First-principles data

Calculations on tetragonal SrC₂ (+0.5% biaxial strain in the (100) plane) with DFT-PBEsol yield a strain energy of 0.380 meV atom⁻¹ and an avg. in-plane stress (+ = tension) of 0.702 GPa.
With DFT (LDA), we obtain for CsNaSeF₆ (P312) (+2% biaxial strain in the (0001) plane) a strain energy of 1.834 meV atom⁻¹ and an avg. in-plane stress (+ = tension) of 0.759 GPa.
Calculations on InGaPSb (Pmm2) (-1.5% uniaxial strain along [100]) with DFT-PBEsol yield a strain energy of 1.190 meV atom⁻¹ and a uniaxial normal stress (compression negative) of -0.985 GPa.
With rMS-RPBEl, we obtain for Rb₂Li₂ThO₄ (C2/m) (+2.25% biaxial strain in the (010) plane) (remark: doubtful: the cell isn't fully relaxed) a strain energy of 4.850 meV atom⁻¹ and an avg. in-plane stress (+ = tension) of 2.106 GPa.